Relaxed structures from a DFT study of PH3 adsorbed on bare amorphous Al2O3

They can include metastable forms and reference structures, such as a clean host or a free molecule. Learned potentials proposed many of the starting structures, and made any amorphous part.

A slab (Al36H9O57P), relaxed in r2SCAN+rVV10 with the first 52 atoms held:
103
Lattice="10.3634 0 0 -0.0736 10.699 0 0 0 27" pbc="T T F"
H 0.559 4.656 5
H 9.607 0.713 5.199
H 5.632 10.403 5.731
O 0.467 5.129 5.829
O 9.748 10.666 5.761
H 9.216 6.821 6.071
O 5.081 10.394 6.52
H 5.85 3.325 6.611
H 1.074 0.032 6.696
O 8.667 6.339 6.703
O 9.895 2.857 6.856
O 7.309 9.059 6.923
O 7.394 1.112 7.008
O 5.21 2.731 7.013
O 2.407 3.369 7.13
Al 9.449 4.684 7.081
Al 1.776 5.05 7.104
O 2.843 6.349 7.106
Al 8.641 10.293 7.097
O 1.708 0.529 7.281
Al 1.059 2.227 7.485
Al 5.694 1.061 7.626
O 7.882 4.029 7.639
O 9.609 8.793 7.656
Al 8.473 2.212 7.85
Al 5.698 9.097 7.78
Al 8.071 7.673 7.858
O 3.776 9.044 8.201
Al 3.864 3.176 8.336
O 0.419 4.942 8.326
O 9.387 0.712 8.424
Al 3.141 7.388 8.432
O 4.031 1.361 8.509
O 6.329 7.542 8.528
Al 2.936 10.63 8.5
O 5.972 10.427 8.972
Al 6.879 4.149 9.114
O 0.801 2.328 9.245
O 5.134 4.168 9.174
Al 10.305 8.272 9.16
O 1.593 7.613 9.329
O 9.011 7.104 9.36
O 7.605 2.534 9.503
O 2.728 4.054 9.619
Al 0.226 0.58 9.739
O 4.096 6.629 9.674
Al 0.954 4.024 9.782
O 1.936 10.629 9.955
O 7.274 5.504 10.122
Al 5.875 6.843 10.183
O 9.971 9.604 10.252
Al 4.009 4.947 10.604
Al 5.888 10.109 10.679
Al 8.945 6.035 10.778
Al 8.094 1.83 10.995
O 10.145 4.616 10.999
Al 1.831 7.176 11.053
O 6.293 8.394 11.147
O 9.777 1.368 11.178
O 7.249 0.37 11.476
O 0.106 7.346 11.499
O 4.396 10.535 11.549
O 2.46 5.628 11.618
O 5.209 5.949 11.647
O 4.567 3.486 11.71
Al 2.524 10.353 11.692
O 2.542 8.512 11.942
Al 10.091 9.022 11.927
O 2.345 1.487 12.224
O 7.579 2.802 12.411
Al 0.595 1.374 12.521
O 8.523 5.827 12.499
O 0.768 10.313 12.553
Al 3.494 2.629 12.837
Al 6.909 8.341 12.825
O 8.543 9.06 12.779
Al 5.921 3.272 12.853
Al 9.888 4.644 12.883
Al 7.79 10.629 13.139
O 0 2.88 13.19
Al 4.848 0.041 13.328
Al 2.391 5.38 13.383
Al 5.127 6.058 13.368
O 4.999 1.806 13.519
O 6.275 9.861 13.593
O 0.711 5.583 13.798
Al 2.688 8.367 13.763
Al 8.726 2.633 13.863
O 2.95 3.861 13.873
O 6.085 4.654 13.93
O 3.53 6.697 13.904
O 6.448 7.084 13.866
O 3.426 9.916 13.962
Al 7.734 5.744 14.146
O 8.667 0.975 14.187
O 8.7 4.235 14.429
O 1.182 8.139 14.549
Al 0.079 6.889 14.848
O 8.776 6.797 15.109
P 0.617 5.82 17.042
H -0.013 4.568 17.149
H 1.886 5.483 17.559
H 0.076 6.444 18.181

A slab (Al36H9O57P), relaxed in r2SCAN+rVV10 with the first 52 atoms held:
103
Lattice="10.3634 0 0 -0.0736 10.699 0 0 0 27" pbc="T T F"
H 0.559 4.656 5
H 9.607 0.713 5.199
H 5.632 10.403 5.731
O 0.467 5.129 5.829
O 9.748 10.666 5.761
H 9.216 6.821 6.071
O 5.081 10.394 6.52
H 5.85 3.325 6.611
H 1.074 0.032 6.696
O 8.667 6.339 6.703
O 9.895 2.857 6.856
O 7.309 9.059 6.923
O 7.394 1.112 7.008
O 5.21 2.731 7.013
O 2.407 3.369 7.13
Al 9.449 4.684 7.081
Al 1.776 5.05 7.104
O 2.843 6.349 7.106
Al 8.641 10.293 7.097
O 1.708 0.529 7.281
Al 1.059 2.227 7.485
Al 5.694 1.061 7.626
O 7.882 4.029 7.639
O 9.609 8.793 7.656
Al 8.473 2.212 7.85
Al 5.698 9.097 7.78
Al 8.071 7.673 7.858
O 3.776 9.044 8.201
Al 3.864 3.176 8.336
O 0.419 4.942 8.326
O 9.387 0.712 8.424
Al 3.141 7.388 8.432
O 4.031 1.361 8.509
O 6.329 7.542 8.528
Al 2.936 10.63 8.5
O 5.972 10.427 8.972
Al 6.879 4.149 9.114
O 0.801 2.328 9.245
O 5.134 4.168 9.174
Al 10.305 8.272 9.16
O 1.593 7.613 9.329
O 9.011 7.104 9.36
O 7.605 2.534 9.503
O 2.728 4.054 9.619
Al 0.226 0.58 9.739
O 4.096 6.629 9.674
Al 0.954 4.024 9.782
O 1.936 10.629 9.955
O 7.274 5.504 10.122
Al 5.875 6.843 10.183
O 9.971 9.604 10.252
Al 4.009 4.947 10.604
Al 5.866 10.119 10.679
Al 8.943 6.02 10.764
Al 8.114 1.838 10.995
O 10.13 4.616 10.984
Al 1.887 7.189 11.058
O 9.786 1.358 11.172
O 6.251 8.403 11.165
O 7.284 0.343 11.406
O 0.16 7.331 11.518
O 2.476 5.625 11.626
O 5.218 5.931 11.64
O 4.395 10.565 11.59
O 4.537 3.455 11.724
Al 2.49 10.378 11.691
Al 10.111 8.992 11.891
O 2.607 8.521 11.959
O 2.265 1.442 12.342
O 7.549 2.717 12.468
O 8.532 5.859 12.488
O 0.789 10.235 12.541
Al 0.433 1.283 12.678
O 8.561 8.985 12.733
Al 6.894 8.359 12.834
Al 3.442 2.605 12.862
Al 5.893 3.25 12.87
Al 9.88 4.628 12.88
Al 7.912 10.608 13.007
O -0.002 2.931 13.192
Al 4.882 0.038 13.363
Al 2.389 5.37 13.396
Al 5.121 6.05 13.361
O 4.972 1.806 13.575
O 6.386 9.947 13.602
O 9.139 0.888 13.807
O 0.703 5.607 13.785
Al 2.744 8.356 13.785
Al 8.718 2.611 13.935
O 2.959 3.864 13.897
O 6.084 4.654 13.924
O 3.536 6.678 13.909
O 6.431 7.095 13.863
Al 7.732 5.76 14.127
O 3.574 9.828 14.092
O 8.705 4.273 14.395
Al -0.001 7.005 14.585
O 1.22 8.152 14.571
O 8.774 6.844 15.08
P 7.159 2.135 15.939
H 6.534 0.907 16.236
H 6.105 3.026 16.201
H 7.901 2.291 17.127
